According to DD-PBE0 on HSE06 geometries, Al on Si's site next to Ti on Hf's site in HfSiO4 (space group I41/amd) (charge 0, spin 1/2, about Cs symmetry, nucleus: Ti with 8 O at 1.93 to 2.31 Å, part of the defect, 2.12 Å from the atom with the most spin) (remark: transition-metal guests' couplings missed their lab check) has an isotropic HFCC of titanium-47 of 2.98 MHz and a ⁴⁷Ti anisotropic hyperfine coupling b (A∥ = a + 2b) of -0.09 MHz.
According to DD-PBE0 on HSE06 geometries, a Cr-for-Ti substitution in rutile TiO<sub>2</sub> (charge -1, spin 3/2, about D2h symmetry, nucleus: Ti with 6 O at 1.93 to 2.02 Å, 3.54 Å from the atom with the most spin, mean of 4 alike) (remark: hardly checked against measurements for such a metal) has an isotropic HFCC of titanium-47 of -0.46 MHz and a ⁴⁷Ti anisotropic hyperfine coupling b (A∥ = a + 2b) of -0.16 MHz.